Calculated properties

According to r2SCAN, TaON [Pmn21] has a calculated density of 11.24 g/cm³ and an E_hull (compound itself excluded from the hull) of 92 meV/atom. At the r²SCAN+rVV10 level, elpasolite Cs2NaYBr6 [Fm-3m] shows a calculated density of 4.04 g/cm³, an E_hull (compound itself excluded from the hull) of -11 meV/atom and an E_coh of 3.70 eV per atom. As measured, Cs2NaYBr6 (Fm-3m) has a density of 3.9 g/cm³ (Ce-doped). At the PBE level, AgAuP2O6 [C2] shows a calculated density of 3.56 g/cm³ and an E_coh of 4.59 eV per atom. At the r2SCAN level, Mn3AlC [Pm-3m] shows a calculated density of 5.46 g/cm³, an E_hull (compound itself excluded from the hull) of -9 meV/atom, an E_coh of 4.36 eV per atom and an electronic DOS g(E_F) of 0.52 per eV per atom. At the r2SCAN level, Tl2Cd2Te3 [Imm2] shows a calculated density of 7.11 g/cm³, an E_hull (compound itself excluded from the hull) of 22 meV/atom and an E_coh of 2.33 eV per atom. According to r2SCAN, ScZrN2 [I41/amd] has a calculated density of 5.83 g/cm³, an E_hull (compound itself excluded from the hull) of -5 meV/atom, an E_coh of 6.93 eV per atom and an electronic DOS g(E_F) of 0.24 per eV per atom. According to r²SCAN+D4, HClO [P41] has a calculated density of 1.48 g/cm³ and an E_hull (compound itself excluded from the hull) of 178 meV/atom. At the r²SCAN+rVV10 level, ZnAl2Te4 [I-4] shows a calculated density of 4.91 g/cm³, an E_hull (compound itself excluded from the hull) of -24 meV/atom and an E_coh of 3.29 eV per atom. Measurements on ZnAl2Te4 (I-4) find a density of 4.95 g/cm³ (defect chalcopyrite, structure uncertain). At the r2SCAN level, HfCoSn [F-43m] shows a calculated density of 10.40 g/cm³, an E_hull (compound itself excluded from the hull) of 38 meV/atom, an E_coh of 5.14 eV per atom and an electronic DOS g(E_F) of 1.04 per eV per atom. According to PBE, TaNiSi2 [Cmcm] has a calculated density of 8.83 g/cm³, an E_hull (compound itself excluded from the hull) of 255 meV/atom, an E_coh of 5.81 eV per atom and an electronic DOS g(E_F) of 0.52 per eV per atom. According to r²SCAN+rVV10, Y7Ir5Te8 [Amm2] has a calculated density of 8.17 g/cm³, an E_hull (compound itself excluded from the hull) of 177 meV/atom and an E_coh of 5.58 eV per atom. According to r²SCAN+rVV10, KNaPbCl6 [P-31c] has a calculated density of 2.99 g/cm³, an E_hull (compound itself excluded from the hull) of 37 meV/atom and an E_coh of 2.95 eV per atom. At the r2SCAN level, Re2Ni2Os [Ama2] shows a calculated density of 17.58 g/cm³, an E_hull (compound itself excluded from the hull) of 51 meV/atom, an E_coh of 6.53 eV per atom and an electronic DOS g(E_F) of 0.74 per eV per atom. According to PBE, monoclinic KOH [P21] has a calculated density of 2.14 g/cm³, an E_hull (compound itself excluded from the hull) of -164 meV/atom and an E_coh of 3.41 eV per atom. Experiment gives KOH (P21/m) a cohesive energy of 980.82 kJ/mol (298 K). Experiment gives KOH (α, P21/m) a density of 2.12 g/cm³ (298 K). According to r2SCAN, TlCdF3 [R3m] has a calculated density of 7.21 g/cm³, an E_hull (compound itself excluded from the hull) of 5 meV/atom and an E_coh of 3.41 eV per atom. Measurements on TlCdF3 (perovskite (cubic), Pm-3m) find a density of 7.309 g/cm³ (298 K, X-ray). According to r²SCAN+rVV10, Ga2CrS4 [C2/m] has a calculated density of 3.77 g/cm³, an E_hull (compound itself excluded from the hull) of 61 meV/atom and an E_coh of 4.00 eV per atom. In the lab, Ga2CrS4 (spinel, Fd-3m) shows a density of 4.31 g/cm³ (X-ray density). According to r2SCAN, Li3(CN2)(OCN) [P3m1] has a calculated density of 1.67 g/cm³, an E_hull (compound itself excluded from the hull) of 96 meV/atom and an E_coh of 4.98 eV per atom. At the r²SCAN+rVV10 level, CoTiO2(OH)3 [Cm] shows a calculated density of 3.68 g/cm³, an E_hull (compound itself excluded from the hull) of 88 meV/atom and an E_coh of 4.88 eV per atom. According to PBE, Ba2LaBiO6 [C2/m] has a calculated density of 6.84 g/cm³ and an E_coh of 5.29 eV per atom. According to PBE, CoGa2 [Cmmm] has a calculated density of 7.45 g/cm³, an E_hull (compound itself excluded from the hull) of -12 meV/atom, an E_coh of 3.69 eV per atom and an electronic DOS g(E_F) of 0.43 per eV per atom. According to r2SCAN, Cs2KTlF6 [Fm-3m] has a calculated density of 4.99 g/cm³ and an E_coh of 3.64 eV per atom. According to r2SCAN, PtTl2 [I4/mcm] has a calculated density of 14.80 g/cm³, an E_coh of 3.39 eV per atom and an electronic DOS g(E_F) of 0.362 per eV per atom. At the PBE level, ordered BiTe0.5S0.5 [P3m1] shows a calculated density of 7.29 g/cm³, an E_hull (compound itself excluded from the hull) of 16 meV/atom, an E_coh of 2.88 eV per atom and an electronic DOS g(E_F) of 0.06 per eV per atom. As measured, BiTe0.5S0.5 (ingodite, P-3m1) has a density of 7.98 g/cm³ (from X-ray cell). At the r²SCAN+U level, CoFe3O6 [C2] shows a calculated density of 4.96 g/cm³.